Task: estimate the DFT (r2SCAN) result for LaAlTe₂ in Pm (-3.6% [001] uniaxial strain, lateral dimensions fixed).
Answer: energy relative to the unstrained cell 14.07 meV/atom and uniaxial stress, positive in tension -4.435 GPa

Task: estimate the hybrid DFT (HSE06) result for B2 TiAl (remark: doubtful: it includes the strain energy of another functional's geometry).
Answer: energy relative to the P4/mmm structure 138.5 meV/atom

Q: What does B3LYP give for α-Bi2O3 in P21/c (-0.8% biaxial strain in the (001) plane)?
A: The calculated smallest direct gap is 3.993 eV.
In the lab, unstrained Bi2O3 (β, tetragonal, P-421c) shows a band gap of 2.58 eV.

Task: estimate the SCAN result for NaNiCl₃ in R3̄ (remark: doubtful: it includes the strain energy of another functional's geometry).
Answer: formation energy -1.49 eV/atom

Q: What does DFT (PBEsol) give for Zr₃TiBi₂P₂ in P3m1 (remark: without LO-TO splitting)?
A: The highest zone-center phonon frequency is 393 cm-1.

Q: What does hybrid DFT (HSE06) give for IrPt₃Rh₄ in R3̄m (4.5 GPa) (remark: without LO-TO splitting)?
A: The highest zone-center phonon frequency is 248 cm-1.

Q: What does GAM give for Y₆SnGeC₂ in Fm3̄m?
A: The formation energy is -0.23 eV/atom.

Q: What does hybrid DFT (HSE06) give for Ge2Sn5C in Pmm2?
A: The volume is 26.5 Å³/atom.

Task: estimate the rigid-ion Morse (force field) result for rhombohedral Ca₃SiO₅ in R3m (under biaxial strain of -3.6% in the (101̄0) plane) (remark: without LO-TO splitting).
Answer: highest zone-center phonon frequency 1011 cm-1

Task: estimate the DFT (LDA) result for AuO in P4₂/mmc.
Answer: formation energy -0.11 eV/atom

Q: What does DFT (PBEsol) give for MgS2 in Pa-3?
A: The static dielectric constant is 9.3.

Q: What does r2SCAN+SOC give for In₃GaN₂Sb₂ in C2/m?
A: The volume is 20.2 Å³/atom.